First-principles data

Ta2GaC MAX phase (space group P63/mmc), Cl incorporated on the C sublattice, 1 in 8 by r2SCAN meta-GGA -> electronic DOS in a window of about ±0.4 eV centered on the Fermi energy 0.342 states/eV per atom
Ti-Cu-Al compound TiCu3Al2 (space group P63/mmc), In incorporated on the Al sublattice, 1 in 12 by DFT-LDA -> electronic DOS in a window of about ±0.4 eV centered on the Fermi energy 0.471 states/eV per atom
Co7NiSiGe3 (space group Pm), Fe incorporated on the Co sublattice (site 5 of 7), 1 in 14 by DFT (PBEsol) -> electronic DOS in a window of about ±0.4 eV centered on the Fermi energy 0.995 states/eV per atom, spin polarization near E_F -18.52 %, M_tot per cell 6.727 μ_B, max. atomic spin moment m_s 1.985 μ_B
AuAg5In2 (space group Pbam), Cu substituting for Ag (site 3 of 3), 1 in 20 by DFT (PBEsol) -> electronic DOS in a window of about ±0.4 eV centered on the Fermi energy 0.286 states/eV per atom
Zr-Au-Sn compound Zr6AuSn (space group Pm-3) by HISS -> electronic DOS in a window of about ±0.4 eV centered on the Fermi energy 0.603 states/eV per atom
SrAgO2 (strontium silver oxide) (space group P4/mmm), Cu incorporated on the Ag sublattice, 1 in 8 by DFT (PBEsol) -> electronic DOS in a window of about ±0.4 eV centered on the Fermi energy 0.155 states/eV per atom
V-Ir-Zn compound V2Ir3Zn (space group P4/mmm), Cu incorporated on the Zn sublattice, 1 in 4 by r2SCAN+D3(BJ) -> electronic DOS in a window of about ±0.4 eV centered on the Fermi energy 0.821 states/eV per atom
Sc4SiTe3 (space group I4/mmm), Se incorporated on the Te sublattice (site 1 of 2), 1 in 15 by MS1 -> electronic DOS in a window of about ±0.4 eV centered on the Fermi energy 0.434 states/eV per atom